First-principles data

Cd7ZnS2Se6 (space group Pm), gallium substitutional on cadmium (GaCd) (site 4 of 7), substitution level 1/14 / hybrid DFT (HSE06) / computed largest gap near EF 1.127 eV / computed E_gap (HOMO-LUMO) 0.000 eV
MgIn2GeO6 (space group R3), neutral oxygen vacancy (VO) (site 1 of 2), 40-site supercell / CAM-B3LYP / computed largest gap near EF 4.954 eV / computed E_gap (HOMO-LUMO) 4.954 eV
hexagonal Ga2S3 (space group P61), Cd substituting for Ga (site 2 of 2), 1 in 12 / SCAN0 / computed largest gap near EF 2.692 eV / computed E_gap (HOMO-LUMO) 2.692 eV / net spin magnetisation per cell 1 μB / max. atomic spin moment ms 0.405 μB; vs expt.: undoped Ga2S3 (α): band gap 3.42 eV (77 K, transmission and reflectivity)
MgHgI2 (space group P63/mmc), neutral I vacancy, 32-atom cell / DSH (remark: doubtful: the run may have ended in a false, metastable or unconverged electronic or spin state) / computed largest gap near EF 1.527 eV / computed E_gap (HOMO-LUMO) 0.000 eV / net spin magnetisation per cell 0.500 μB / max. atomic spin moment ms 0.019 μB
InGeS3, 2D slab / HISS / computed largest gap near EF 3.141 eV / computed E_gap (HOMO-LUMO) 3.141 eV
Hg3Zn3S4Se2 (space group Pmm2) / HISS / computed largest gap near EF 1.299 eV / computed E_gap (HOMO-LUMO) 1.299 eV
NaLa2TaO6 (space group R3), neutral lanthanum vacancy (VLa) (site 1 of 2), 30-site supercell / r2SCAN+SOC (remark: doubtful: the cell, or its vacuum, may be too small for this result) / computed largest gap near EF 2.962 eV / computed E_gap (HOMO-LUMO) 1.121 eV
Sc4In2AlN7 (space group Cm) / hybrid DFT (HSE06) / computed largest gap near EF 2.300 eV / computed E_gap (HOMO-LUMO) 2.300 eV